Calculations on cubic CuFeHfZr (F-43m) with r²SCAN yield a saturation magnetisation μ_0M_s of 0.055 T and a spin polarization at the Fermi level of -2 %.
Calculations on trigonal AgBZr (P-3m1) with r²SCAN yield a smallest boron–boron separation d_min of 1.84 Å, a dNN(Zr–B) of 2.50 Å and a smallest silver–silver separation d_min of 2.87 Å.
Calculations on triclinic AsLiNpO6 (P-1) with r2SCAN+U yield an arsenic 4p occupation number per atom of 1.1, an As 4p-band center vs. VBM (occupied states) of -4.75 eV, an oxygen 2p occupation number per atom of 4.7 and an O 2p-band center vs. VBM (occupied states) of -2.43 eV.
Calculations on ErNiSi3 (Cmmm) with r²SCAN yield an E_form of -0.71 eV/atom.